Simulation summary

Formula  Space group  Case  Method  Remark  Lowest optical-branch frequency at the BZ center (negative for an imaginary mode) [cm^-1]
orthorhombic Hf₂BAs  Cmcm, no. 63  -  PET-OMAD-S (machine-learned potential)  -  59.26
triclinic C₁₀H₂₄Cu₂N₄O₈  P-1, no. 2  at a pressure of 2 GPa  r²SCAN+D3(BJ)  not the ground state  71.30
Sr2Ti2Sb2OF2  I4/mmm  +2.25% biaxial strain in the (001) plane, other dimensions held  r2SCAN  -  68.04
tetragonal YHf₄Ni₅  P4/mmm, no. 123  -  PET-OMat-S (machine-learned potential)  -  32.45
hexagonal Ag₂UF₆  P-62m, no. 189  -  r2SCAN  doubtful  31.14
CoPtNiGa  P4/nmm  -  HSE06  doubtful: it relaxed to a cell whose proportions differ from the given one's by over 8%  56.36
tetragonal MgCd₂HgS₄  I-42m, no. 121  -  LDA  -  41.74
V3Fe4Ga  Pmmm  -  MACE-MPA-0 (machine-learned potential)  -  108.6
monoclinic Li₂BaSnSTeSe₂  Cm, no. 8  -  MACE-MPA-0 (machine-learned potential)  -  51.75
orthorhombic Cl  Cmce, no. 64  at a pressure of 6 GPa  vdW-DF-cx  -  49.62
Pb7STe6  R-3m  -  PET-OMAD-S (machine-learned potential)  -  22.91
tetragonal La₂Lu₂Ge₂O  I4/mmm, no. 139  -  PBEsol  -  73.91
MgSc2HfO6  R-3  -  SevenNet-l3i5 (machine-learned potential)  -  125.2
C15 CaIr2  Fd-3m  -  MACE-MPA-0 (machine-learned potential)  -  53.28
tetragonal CrRh₂  I4/mmm, no. 139  -  MACE-MPA-0 (machine-learned potential)  -  109.7
orthorhombic HfNi₃  Pmmn, no. 59  -  HSE06  -  105.3